DFT results

1. rhenium triboride (ReB3) (R-3m, No. 166): PBEsol theoretical bandgap 0.0 eV
2. RbCoO2 (P63/mmc, No. 194): DSH theoretical E_g^dir 5.491 eV
3. Si3GeC6 (Cm, No. 8), uniaxially strained by +2.4% along [100]: SevenNet-0 (machine-learned potential) strain-induced change in total energy 5.247 meV/atom, uniaxial tensile stress (negative in compression) 7.261 GPa
4. hexagonal titanium diboride: HSE06 K_0 274 GPa [experiment: bulk modulus = 256 GPa (hexagonal, from single-crystal elastic constants)]
5. Ca2Ti2SnO8 (C2/m, No. 12): HSE06 theoretical E_g^dir 4.891 eV
6. In2GaAl2BAs6 (P1, No. 1), P1 site ordering, fraction of unlike pairs = 60%: PBEsol+D3(BJ) (remark: doubtful: it includes the strain energy of another functional's geometry) total energy with respect to the Cm configuration with 30% unlike-atom pairs -1.029 meV/atom
7. Ag3AlGa2S6 (P31c, No. 159), uniaxially strained by +0.8% along [11-20]: r²SCAN strain-induced change in total energy 0.246 meV/atom, uniaxial tensile stress (negative in compression) 0.538 GPa
8. In2Si2O7 (C2/m), +0.8% uniaxial strain along [001]: PBEsol average electron effective mass 0.35 m₀
9. CuIn3As2Se2 (P-4m2, No. 115): PBE0 theoretical bandgap 1.1 eV
10. Pt4Rh (I4/m, No. 87): SevenNet-l3i5 (machine-learned potential) lowest optical phonon frequency at Γ (imaginary shown as negative) 81.11 cm⁻¹
11. CrBi4Te7 (C2/m, No. 12), (010) in-plane biaxial strain of +1.6%: PBEsol+DMFT maximum long-time d-shell magnetic moment in the paramagnetic phase 4.018 μ_B, max. instantaneous d moment 4.140 μ_B
12. half-Heusler TiPtGe (F-43m, No. 216), (110) in-plane biaxial strain of +2.4%: r²SCAN volume per atom 18 Å3/atom
13. Zr3S2Se2Te2 (P3m1, No. 156), P3m1 site ordering, fraction of unlike pairs = 18%: mBEEF (remark: doubtful: it includes the strain energy of another functional's geometry) total energy with respect to the P3m1 configuration with 16% unlike-atom pairs -28.02 meV/atom
14. Lu4Co2Sn5 (C2/m, No. 12): MACE-MPA-0 (machine-learned potential) (remark: without LO-TO splitting) ω_max(Γ) 235 cm⁻¹
15. Li3CrO8 (I-42m): PBEsol theoretical bandgap 0.9 eV
16. Ag2PbSnO4 (P-6m2): LDA (remark: doubtful: it includes the strain energy of another functional's geometry) formation enthalpy -0.8 eV atom⁻¹
17. Ta2WMo6 (C2/m), -2% uniaxial strain along [001]: r²SCAN volume per atom 16 Å3/atom
18. tetragonal rutile stannic oxide: HSE06 theoretical bandgap 2.9 eV [experiment: band gap = 3.6 eV (n-type)]
19. Ba3SiAlSn2 (Imm2, No. 44): HISS+SOC N(E) within ~0.2 eV of E_F 0.463 states/eV per atom
20. Lu3AlO6 (R3, No. 146), at 9 GPa: LDA theoretical E_g^dir 4.188 eV
21. Mg4Pt2Ag (R-3m), -1.6% biaxial strain in the (0001) plane: r²SCAN cell parameter a 4.439 angstrom, cell length c 21.70 angstrom, D_calc 8.005 g/cm³, mean NN distance 2.670 angstrom, distance from magnesium to the closest atom in its first coordination shell 2.633 angstrom, longest Mg bond length in the first coordination shell 3.390 angstrom
22. C8H12O4 (P-1, No. 2): rVV10 (remark: doubtful) harmonic mean of the directional hole effective masses 2.481 m₀
23. Al5N3PAs (R3m, No. 160), at 5 GPa: PET-MAD-S 1.6 (machine-learned potential) volume per atom 14 Å3/atom
24. Co3Pb (Cmcm, No. 63): SOGGA11 net magnetization 0.9 μ_B/atom
25. Li6AsSb (P-6m2, No. 187): LDA elastic stiffness constant C13 2.34 GPa, elastic stiffness constant C33 91.28 GPa, elastic stiffness constant C44 19.72 GPa, ν_VRH 0.177, v_L (polycrystal) 5.020 km s⁻¹, speed of sound (shear waves, polycrystal) 3.144 km s⁻¹
26. C18H10Br2N2O4 (P21/c), at 2 GPa: r2SCAN+D3(BJ) (remark: doubtful: the cell's symmetry or starting geometry may have kept it from a lower structure) lowest optical phonon frequency at Γ (imaginary shown as negative) 40.18 cm⁻¹
27. CuTa2O6 (P-421m): WC (remark: doubtful: it includes the strain energy of another functional's geometry) formation enthalpy -2.5 eV atom⁻¹
28. CV2 (P-3m1, No. 164): HSE06 Debye temperature (elastic) 558.9 K [experiment: VC0.5 (alloy, orthorhombic, Pbcn): Debye temperature = 490 K (calorimetric)]
29. Mo3Co2NiSi3 (P3m1), +1% uniaxial strain along [1-100]: r2SCAN+rVV10 volume per atom 14 Å3/atom
30. Al3P2As (P3m1, No. 156): PBEsol average electron effective mass 0.32 m₀
31. PbSi4O9 (C2, No. 5): PBEsol VRH shear modulus G 72.56 GPa, E_VRH 186.0 GPa, ν_VRH 0.282, v_L (polycrystal) 6.956 km s⁻¹, speed of sound (shear waves, polycrystal) 3.833 km s⁻¹
32. Na3Ba3As2Bi (P-62m, No. 189), at 1.5 GPa: HSE06 average electron effective mass 0.21 m₀